Te + La system (two neutral atoms in free space), lowest electronic state found, positive if the La end is positive by scalar-relativistic r2SCAN → dipole moment at a separation of 1.4 Å 0.90 D, dipole moment at a separation of 1.5 Å 1.24 D, dipole moment at a separation of 1.6 Å 1.82 D, dipole moment at a separation of 1.8 Å 0.71 D, dipole moment at a separation of 2 Å 2.64 D, dipole moment at a separation of 2.2 Å 3.88 D
hydroxylated monoclinic HfO2(-111), with 2.3 terminal OH and 2.3 bridging OH per nm², surface O atom (bonded to 2 H and Hf; donating an H bond to Cl; 0.2 Å above the adsorbate-free surface's top heavy atom) beside intact adsorbed BCl3, coverage 0.76 per nm² by r2SCAN ΔSCF on r2SCAN+rVV10 geometries (remark: its lab check passed, but had no case like this; a bond of the surface opens) → E<sub>B</sub>(O 1s) (adsorbate-free surface E<sub>vac</sub> = 0, calibrated to one experimental line) 539.38 eV, XPS chemical shift of O 1s from the substrate component 4.18 eV, initial-state part of BE(O 1s) − BE(substrate O 1s) 2.16 eV, core-hole screening contribution to the O 1s BE shift relative to the substrate signal 2.02 eV